With r2SCAN+rVV10, we obtain for the reaction BH3(g) + H* → BH2* + H2(g) (exchange with a surface group; the two bonds swap partners) at a surface Si atom at a step's edge on stepped H-covered Si(001)-(2×1) with SB steps of the nonrebonded type (surface supercell of 4.73 nm²) (remark: the saddle covers only a later part of the step) a TS distance between the B and Si atoms that become bonded of 1.98 Å, a transition-state interatomic distance of the H–H bond made in the reaction of 0.75 Å, a R(B-H) in the transition-state geometry, bond broken of 2.18 Å, a R(Si-H) in the transition-state geometry, bond broken of 3.32 Å and a lower bound on the size of the imaginary frequency along the reaction coordinate at the TS of 263 cm⁻¹.